First-principles data

second transition state in the aqueous oxidation of the Si-H bond of SiH-H on an edge of a ten-atom cage cut from silicon and capped with H, as on a (100) face (a cluster model of silicon) by peracetic acid, 3 further explicit waters, etchant at 1 mol/L, multistep oxidation; at this point: H-O forms, Si-H breaks, O-O breaks and H transfer / B3LYP-D4/C-PCM / distance between the central Si and the leaving H: 1.562 Å / imag. freq. (abs. value): 582 cm-1
hexafluoroacetylacetone (enol) adsorbed on bare monoclinic HfO2(-111), coverage 0.76 per nm², intact / ωB97M-V//r2SCAN+rVV10 (remark: not checked against measurements; at best metastable, as a reacted form is lower in r2SCAN+rVV10) / adsorption energy, negative when adsorption is favourable: -2.80 eV
otherwise hydrogen-terminated Si(001) 2x1 surface, reaction SiHCl3(g) → SiHCl2* + Cl* (dissociative adsorption; SiHCl2 goes to the C atom and Cl to the Si atom) at the two atoms of one dimer (bare Si and bare C), 2.36 nm² cell / r2SCAN+rVV10 (remark: not checked against measurements) / E_ads of the unreacted molecule (negative = bound): -0.39 eV / E(product) − E(separated reactants): -2.50 eV
β-ZrF4(-111) surface, ligand transfer F* + Sn(acac)2 → acac* + SnF(acac), which hands acac to a top Zr atom (originally bonded to 6 F), 1.80 nm² cell / rev-vdW-DF2//r2SCAN+rVV10 (remark: not checked against measurements) / reaction energy from the separated reactants to the separated products: -0.51 eV / reaction energy to the adsorbed products, referenced to the separated reactants, excluding desorption: -1.63 eV / desorption energy of the product molecule: 1.12 eV
CuAl in C2/m, off-center H on Cu's site, the 2a Cu site, cell with β = 125° / r²SCAN / defect relaxation volume (240-site supercell): -0.7 Å³ / separation between the defect atom and its nearest Al neighbour: 1.68 Å / distance of the H defect atom from the centre of its site: 1.41 Å / Bader net charge of the hydrogen atom forming the defect: -0.86 e
amorphous carbon-doped silicon oxide (SiCOH) with a methyl/Si molar ratio of two thirds (represented by Si27C18O45H54), one H2 molecule, at one cell's lowest site, centred 2.75 Å from the nearest atom of the undisturbed glass, closest contact H to H 2.59 Å / r2SCAN+rVV10 (remark: not checked against measurements; the glass is a bond-switching model) / incorporation energy relative to the isolated gas species (negative if bound): -0.08 eV / zero-point vibrational energy (ZPVE) correction to the solution energy: 0.05 eV
a single Cu adatom on one layer of pseudomorphic Mo on Ru(0001) / transition-state theory on r2SCAN+rVV10 (remark: not checked against measurements; the added element's arrangement is assumed) / k_hop per path along the easiest direction (T = 25 °C): 8.7e+10 s⁻¹
a 5-atom Rh cluster on α-cristobalite SiO2(101) with 4.9 Cl per nm², lowest form found, unreacted with the surface / rev-vdW-DF2 (remark: the same calculation in r2SCAN+rVV10 missed its lab check; may include a change of the surface itself; rests on an intact structure that is metastable against reacting with the surface; a cluster reacted with the surface in this method; the flat form isn't level) / binding energy per atom relative to isolated adatoms (positive = bound): 1.77 eV / binding energy of one atom to the rest of the adsorbed cluster, relative to an isolated adatom (positive if bound): 2.60 eV / ΔE per atom relative to bulk metal: 2.69 eV / E_b/n relative to isolated gas-phase atoms (positive = bound): 3.43 eV / binding energy relative to separate adsorbed clusters of 3 and 2 atoms (positive if bound): 4.75 eV
CH2C(CH)C(CH2)CH2/RuSi(110) (CsCl-type, Ru/Si-terminated) / optB88-vdW//rev-vdW-DF2 (remark: the same calculation in rev-vdW-DF2 missed its lab check) / reaction energy of formation from gaseous CH4 and gaseous H2: 6.69 eV
hydroxylated monoclinic ZrO2(-111) facet bearing 4.5 bridging OH groups per square nanometer, reaction O-H* + Ru(tmm)(CO)3 → O-Ru(CO)3(tmm·H)* (Ru(tmm)(CO)3 = tricarbonyl(trimethylenemethane)ruthenium) at a full inhibitor layer of butanal (bound by butanal + H* → C4H9O*; 3.0 per nm²), less one molecule per cell,, 1.33 nm² cell / r2SCAN+rVV10 (remark: not checked against measurements) / energy change of reaction from isolated reactants to adsorbed products: -0.52 eV
one Bi atom on free-standing monolayer 1H-MoTe2 with one Mo vacancy, where it lands / r2SCAN+rVV10 / net Bader charge of Bi: 0.45 e / Hirshfeld atomic spin moment, Bi: 0.01 Bohr magnetons / total magnetic moment: 1 Bohr magnetons / nearest-neighbour Bi–Te distance: 2.83 Å
otherwise H-saturated Ge(001)-2×1 with in-plane strain ε∥ = −3.0%, reaction Cl* + H* → HCl(g) (recombinative desorption) at the two atoms of one dimer (Ge-Cl and Ge-H), 2.41 nm² cell / r2SCAN+rVV10 (remark: not checked against measurements) / reaction energy to the separated products: 2.09 eV / pre-desorption reaction energy (to adsorbed products): 1.78 eV / desorption energy E_des (gaseous product): 0.31 eV
Ga-doped 4H-SiC (P6₃mc, 0.781% of Si sites substituted, 3.8×10²⁰ cm⁻³), periodic array of neutral dopants, site beside 4 C (hexagonal), at the undoped r2SCAN lattice, site symmetry 3m, no spin-orbit coupling / r²SCAN (remark: not checked against measurements; another form is close in energy, and other methods may prefer it; the mass is rough, as the band is strongly mixed) / folding-corrected band slope dE/dk at the Fermi surface relative to the undoped band's: 0.97
a-In–Ga–Zn–O with cation ratio In:Ga:Zn = 2:2:1, O atom (bonded to 3 In and 1 Ga; 3.06 Å from the defect) at interstitial H (charge -1; as a hydroxyl; nearest metals Zn at 2.4 Å, In at 2.7 Å, In at 2.8 Å, Ga at 2.9 Å and In at 3.1 Å) / r²SCAN (remark: not checked against measurements; a learned potential made the glass; metals trap two of the electrons, and in HSE06 such forms are almost never as stable as charge +1; without the cell's charged background, about 0.2 eV higher per unit of positive charge; with the core hole its sign may differ) / O 1s XPS binding energy shift (initial-state approximation) referenced to the mean of all O sites in the defect-free film: 0.03 eV / O 1s binding energy shift in the initial-state approximation, relative to the same atom without the defect: -0.04 eV
wurtzite GaN with 33.3% Lu on the cation sublattice, (0001) film at -1% biaxial strain, one quasi-random Ga32Lu16N48 cell, single domain / GGA-PBEsol (remark: not checked against measurements) / stress-form piezoelectric constant (e33): 1.40 C m⁻² / stress-form piezoelectric constant (e31): -0.57 C m⁻² / stress-form piezoelectric constant (e15): -0.34 C m⁻² / effective piezoelectric stress coefficient e31,f of a clamped film: -1.29 C m⁻²
Ca-Si co-doped wurtzite GaN with 16.7% Ca and 16.7% Si on the cation sites, (0001) film at -2% biaxial strain, one quasi-random Ga32Ca8Si8N48 cell, single domain / LDA (remark: not checked against measurements) / stress-form piezoelectric constant (e31): -0.65 C m⁻² / stress-form piezoelectric constant (e15): -0.48 C m⁻² / effective piezoelectric stress coefficient e31,f of a clamped film: -0.83 C m⁻²
RuH(PF3)2_ads → Ru(PF3)2_ads + H_ads on aluminum-terminated RuAl(100) / RPBE//rev-vdW-DF2 (remark: this method puts whole depositions too far uphill) / ΔE of reaction with adsorbates at infinite separation: 0.27 eV
third transition state in the aqueous cleavage of the Si-Si bond of SiH(OSiH3)2-SiH3 (a cluster model of silicon's native oxide) by OH⁻, 3 further explicit waters, etchant at 1 mol/L, associative path; at this point: H transfer / ωB97M-V/SMD//B3LYP-D4 / charge of the central Si in Knizia's intrinsic atomic orbital scheme: 1.67 e / leaving Si atom charge (IAO): -0.13 e
hydroxylated α-Al2O3(0001), with 15.3 bridging OH per nm², band of the symmetric Si-H stretch of SiH3 bonded to O (one mode per cell) at the reacting site after the step O-H* + SiH3(NSi2H6) → O-SiH3* + disilazane, 1.4 nm² cell / rev-vdW-DF2 (remark: such values missed their lab check in r2SCAN+rVV10; the product may have lower forms) / harmonic frequency: 2130 cm-1
wurtzite BeO in P63mc, Ga on Be's site, charge +1, no free-carrier scattering, 1e20 defects/cm³, averaged over directions / HSE06 (partly with r2SCAN force constants) + T-matrix and Boltzmann transport (remark: the same calculation in r2SCAN missed its lab check on dopants that give free carriers; the defect's scattering is probably a little low) / relative reduction in κ_ph (300 K): 52 % / excess thermal resistivity at 300 K: 2.8 m K/kW
a-In–Ga–Zn–O with cation ratio In:Ga:Zn = 2:1:1, Zn atom (bonded to 4 O; 3.52 Å from the defect) at an O vacancy (charge 0; the missing O was bonded to 2 In, 1 Ga and 1 Zn; nearest metals Zn at 1.4 Å, In at 2.3 Å, In at 2.4 Å, Ga at 2.4 Å and Zn at 3.5 Å) / r²SCAN (remark: such values missed their lab check; a learned potential made the glass; it may ionize in a larger cell) / electric quadrupole interaction constant C_Q(⁶⁷Zn): -21.3 MHz / EFG asymmetry parameter η: 0.46
gas-phase dissociative electron attachment e⁻ + Rh(acac)(C2H4)2 → Rh(C2H4)2 + acac⁻, acac: acetylacetonato / PBE0-D3(BJ)//ωB97X-D3(BJ) (remark: not checked against measurements) / thermodynamic threshold (T = 0 K): 0.93 eV
oxygen vacancy with incorporated nitrogen near the interface between amorphous HfO2 and the amorphous In2O3 beneath it, 0.0 Å into the amorphous HfO2 from interface 1 / HISS (remark: one site in one model; includes a wider rearrangement of the stack; the same calculation in HSE06 missed its lab check) / +4/+3 trap level above the valence band edge of amorphous In2O3: 1.97 eV / +3/-1 trap level above the valence band edge of amorphous In2O3: 2.35 eV
one Li atom on free-standing pristine monolayer 1T-HfSe2 / RPBE on r2SCAN+rVV10 geometries (remark: not checked against measurements; may not be converged) / through-plane migration barrier across the sheet from the landing site: 2.93 eV